When the (331) face of Ba2ZnMoO6 [#225] is calculated with r²SCAN (remark: may be polar), the surface energy is 1.0 J/m².